Calculated properties

Within r2SCAN, Si (space group Fd$\bar{3}$m) ([100] compression with full transverse and shear relaxation) is found to have a transverse strain (along [010], at 12% compressive strain) of 4.0 %, a transverse strain (along [010], at 14% compressive strain) of 4.8 %, a transverse strain (along [010], at 16% compressive strain) of 5.7 %, a transverse strain (along [010], at 18% compressive strain) of 6.5 %, a transverse strain (along [010], at 20% compressive strain) of 7.4 % and a transverse strain (along [010], at 22% compressive strain) of 8.3 %.